Li2AlCl5 (P21, monoclinic) was studied in r2SCAN, of the electrons alone, at long wavelengths, where its refractive index anisotropy (Δn) equals 0.017 and its optical index n equals 1.596.
Within DFT-r2SCAN, Zr5Bi3Sb (P63/mcm) is found to have a ΔH_f of -0.51 eV atom⁻¹.
CuNH2 (P21/m, monoclinic) was studied in r2SCAN+rVV10, where its theoretical direct band gap equals 1.59 eV.
Within r2SCAN+rVV10, KCaCeSbO6 (R3, rhombohedral) is found to have a theoretical VBM–CBM gap of 2.43 eV.
BiTiSbO6 (P312, trigonal) was studied in r2SCAN, of the electrons alone, at long wavelengths, where its optical index n equals 2.326 and its refractive index anisotropy (Δn) equals 0.066.
rhombohedral sodium azide was studied in DFT-HSE06, where its theoretical VBM–CBM gap equals 5.48 eV.
Within r2SCAN+rVV10, GaAlF4 (C2/c, monoclinic) is found to have a total magnetic moment per atom of 0.00 Bohr magnetons per atom.
TiOsO3Cl2 (Pmmm) (no spin) was studied in DFT-r2SCAN, where its ΔH_f equals -1.53 eV atom⁻¹.
bismuth tetratitanate (Bi2Ti4O11) (C2/c, monoclinic) was studied in DFT-HSE06, where its theoretical VBM–CBM gap equals 3.65 eV. As measured, Bi2Ti4O11 (C2/c) has an optical gap of 3.24 eV (monoclinic, powder, UV-Vis diffuse reflectance).
ScTc3C (Pm-3m, cubic) was studied in DFT-r2SCAN, where its integrated solar absorptance A_sol of an optically flat surface equals 45 %, its localised surface plasmon Q factor (−ε_1/ε_2) for 633 nm light equals 0.00, its R at 633 nm equals 42 %, its visible light transmittance of a film 10 nm thick equals 25 %, its reflectance difference between polarizations at 633 nm equals 0 points and its imaginary part of the interband dielectric function averaged over 800–2500 nm equals 24.6.
Within DFT-r2SCAN, BaNiS2 (P4/nmm, tetragonal) is found to have a total magnetic moment per atom of 0.00 Bohr magnetons per atom.
Within DFT-PBEsol, LiCu3Zn2 (P-3m1, trigonal) is found to have a 300 K nanowire resistivity for a square cross section 8 nm on a side of 13.4 μΩ cm.
Within r2SCAN+rVV10, yttrium chloride (YCl3) (R-3c, rhombohedral) is found to have a density of 2.96 g/cm3, an energy above the lowest-energy combination of other phases of 20 meV per atom and a cohesive energy per atom of 4.75 eV atom⁻¹. In experiments on YCl3 (C2/m), the cohesive energy is 4.64 eV per atom (heats of formation). In experiments on YCl3 (monoclinic, C2/m), the density is 2.61 g/cm³ (298 K, X-ray density).
Within r2SCAN+rVV10 with independent particles and HSE06's gap, where absorption reaches 1 per μm, Na2BeTe2 (Ibam, orthorhombic) (remark: by direct transitions alone, 0.30 eV above the indirect gap) is found to have a photon energy at α = 1 × 10⁴ cm⁻¹ of 3.28 eV.
CaMgCd (P4/nmm, tetragonal) (wavelength: 800, thickness: 10) was studied in PBEsol, from the optical spectrum, where its intraband plasma energy ħω_p equals 5.38 eV.
Au2ZnP5 (F-43m) was studied in a learned potential, at 300 K with vibrations, on a structure that the potential relaxed and DFT didn't, where its volume at 300 K from a machine-learned potential including vibrational effects equals 18.12 Å³ per atom.